DFT results

trigonal RuAl2 (P-3m1, No. 164); DFT-PBE; density of electronic states g(E) within roughly 0.2 eV on either side of the Fermi level: 0.602 states/eV per atom
orthorhombic MoTi3S8 (Cmmm, No. 65); DFT-PBE; volume: 19.5 A^3/atom